With r2SCAN, we obtain for a neutral Yb-on-K antisite in CsK2YbP2O8 (P-3m1) (28-atom cell, from the pure elements) (remark: doubtful: the result may have an error that comes from the set-up or the analysis) an E_f of -4.67 eV.
Calculations on a (100) slab of SrMnSi (approximately 10 Å thick, indexed in the ordered unit cell, with La on the outermost Sr sites) with optPBE-vdW (remark: doubtful) yield a net spin moment of 0.33 μ_B/atom.
Calculations on Lu₄Te₃S₂O₂ (C2) with PBEsol (remark: doubtful: the k-mesh, or the interpolation on it, may be too coarse) yield a median ħω of optical transitions of 3.296 eV.
Calculations on Cs₂GeCl₅Br (I4mm) with LDA (remark: doubtful: it includes the strain energy of another functional's geometry) yield a ΔEf of -1.59 eV atom⁻¹.
Calculations on Pt substituting for Ni (next to 4 Ni and 8 Zn) in FeNi4Zn3 (P4/mmm) (25% Pt) with PBEsol yield an a-axis lattice constant of 2.714 Å, a c of 13.06 Å, a mean dopant–neighbour distance over the 12 closest atoms of 2.676 Å and a volume change per atom of 6.437 %.
Calculations on the Br_{O} defect (4-fold site) in monoclinic yttrium niobate (sublattice concentration 1/16) with r2SCAN yield an a-axis lattice constant of 7.251 Å, a unit cell dimension b of 11.14 Å, a c of 5.215 Å, a mean nearest-neighbor distance dNN of the dopant site of 2.685 Å and a volume change per atom of 6.809 %.
With HSE12s, we obtain for the Ta_{Ti}⁰ defect (site 2 of 3) in Ti₅TaC₅ (P-1) (33 atoms per supercell) (remark: doubtful: the average over energy may be far from the value at the Fermi level itself, and can even change the other way) a density of states within about 0.4 eV of the Fermi energy of 0.287 states/eV per atom.
Calculations on Zr substituting for Ti in MgTiCu4 (F-43m) (1 in 4) with r2SCAN yield a density of states within about 0.4 eV of the Fermi energy of 0.580 states/eV per atom.
With PET-OMAD-S (machine-learned potential), we obtain for Ga₂Al₂B₂As₅P (C2) a Hill-averaged shear modulus GH of 48.44 GPa, a Young's modulus E in the Hill approximation of 122.1 GPa, a highest Γ-point phonon frequency of the simulation cell of 594.7 cm^-1, a mixing energy relative to GaAlBP₃ and GaAlBAs₃ in the Imm2 structure of 6.872 meV/atom, a Poisson's ratio from the Hill-averaged bulk and shear moduli of 0.261 and an estimated Vickers hardness (empirical correlation) of 7.314 GPa.
With r2SCAN+D3(BJ)-ATM+SOC, we obtain for an atomically thin sheet of Ag₂RhCl₆ (R-3) (2 monolayers) an energy of cleavage of 0.21 J m⁻².
With AM05, we obtain for Ni₃CuAl₄ (Im-3m) a density of states within about 0.4 eV of the Fermi energy of 0.344 states/eV per atom.
With HSE06, we obtain for Cs₂Li₃Br₅ (C2/m) an avg. distance from Li to its 4 NNs of 2.634 Å.
With HSE06, we obtain for the Bᵢ⁰ defect in RhZn₁₅ (P312) (48 atoms per supercell) a density of states within about 0.4 eV of the Fermi energy of 0.178 states/eV per atom.
With HISS, we obtain for Ag₂TeS₂Se (010) (Cmc2₁) (4.2-Å-thick slab) a calculated direct band gap of 2.878 eV.
Calculations on Ca₂Ir₂InSn₃ (Cm) with PET-OMat-S (machine-learned potential) yield a Hill-averaged shear modulus GH of 30.00 GPa, a Young's modulus E in the Hill approximation of 79.04 GPa, a Poisson's ratio from the Hill-averaged bulk and shear moduli of 0.317, a longitudinal wave speed cL in a polycrystal of 3.634 km/s, an isotropic aggregate VS of 1.879 km/s and an elastic Debye temperature θD of 220.7 K.
With PET-OMat-S (machine-learned potential), we obtain for Y₂Cd₂AlGa (Amm2) an atomic volume of 22.8 Å³/atom.
With LDA, we obtain for MgYScAl (F-43m) (remark: doubtful: it includes the strain energy of another functional's geometry) a ΔEf of -0.29 eV atom⁻¹.
Calculations on a neutral N vacancy (site 4 of 5) in Ga6N5As (Cm) (24-atom cell) with HSE06 yield a density of states within about 0.4 eV of the Fermi energy of 0.146 states/eV per atom.
Calculations on the Ti_{Al} defect (site 1 of 2) in In₄Al₂P₅As (Pmm2) (sublattice concentration 1/4) with PBEsol yield a substitutional energy of 0.77 eV.
With PBEsol+D3(BJ), we obtain for BaSrGe₂ (Pmc2₁) a density of states within about 0.2 eV of the Fermi energy of 0.363 states/eV per atom.
Calculations on the v_{Al}⁰ defect in VCr₂AlB₄ (Pmmm) (32 atoms per supercell) with r2SCAN+rVV10 yield a density of states within about 0.4 eV of the Fermi energy of 0.476 states/eV per atom.
Experimentally, HfSi2 (Cmcm) has a density of 8.03 g/cm³ (theoretical density). Calculations on HfSi₂ (hafnium disilicide) (P2₁/m) with r2SCAN yield an a-axis lattice constant of 3.655 Å, a unit cell dimension b of 3.644 Å, a c of 7.520 Å, a crystal density of 8.022 g/cc, a mean nearest-neighbour (NN) spacing of 2.553 Å and an avg. distance from Hf to its 10 NNs of 2.781 Å.
With HSE06, we obtain for ZrPd₂Al₅ (I4/mmm) (remark: doubtful: it includes the strain energy of another functional's geometry) a ΔEf of -0.83 eV atom⁻¹.
Calculations on the Hᵢ⁰ defect in SrCa₂CuF₈ (P-1) (36 atoms per supercell) with MS0 yield a calculated largest spacing between adjacent energy levels near the Fermi level of 2.608 eV and a calculated gap between the highest occupied and lowest unoccupied levels of 0.000 eV.